With r2SCAN, we obtain for Co1 Si2 Zr2 (C2/m) an average QTAIM charge of Zr of 1.44 e, an average QTAIM charge of Co of -0.75 e and an average QTAIM charge of Si of -1.06 e. Calculations on Ca2LaZn2Ge2 (R-3m) with r²SCAN+rVV10 yield a resistivity–mean free path product along the worst axis of 40.9 ×10⁻¹⁶ Ω m². With r2SCAN, we obtain for F1 K1 O3 Se1 (P-3m1) an average Bader volume of K of 20.4 Å³, an average Bader volume of Se of 9.0 Å³, an average Bader volume of O of 19.6 Å³ and an average Bader volume of F of 18.4 Å³. Calculations on Na4 Np1 Sb3 Te8 (R-3m) with r²SCAN+rVV10 yield an E_above_hull of 7 meV/atom, a cohesive energy (E_coh) of 3.09 eV atom⁻¹, a ρ of 5.65 g/cm3 and a formation energy E_f calculated with spin–orbit coupling (SOC) of -0.705 eV atom⁻¹. With r²SCAN shifted to the HSE06 gap, we obtain for Ac1 O4 P1 (P21/c) a n(0) of 1.75, a high-frequency dielectric constant of 3.06, a refractive index at a wavelength of 589 nm of 1.77, a birefringence Δn at long wavelengths of 0.033, a birefringence at 589 nm of 0.034 and an Abbe value of 74. Calculations on Hf1 Mg2 Ti1 (R3m) with r2SCAN yield a B_0 of 68 GPa. With r2SCAN, we obtain for Pd1 Sb5 Ti10 (I422) a Drude plasma frequency of 1.82 eV, a root-mean-square Fermi velocity of 1.98 ×10⁵ m/s, a ρ_0λ product of 31.5 ×10⁻¹⁶ Ω m², a smallest principal plasma frequency of 1.31 eV, an ω_p,max of 2.56 eV and a resistivity–mean free path product along the best axis of 17.8 ×10⁻¹⁶ Ω m². Calculations on Cl1 I1 Na2 (R-3m) with r²SCAN+rVV10 yield an electron DOS effective mass of 0.37 m_e, an effective density of states in the conduction band at room temperature of 5.7e+18 cm^-3, an energy distance from the lowest conduction band to the next of 2.05 eV, an effective hole mass of 1.6 m_e, a valence band DOS mass of 4.4 m_e and an effective density of states for holes at room temperature of 2.4e+20 cm^-3.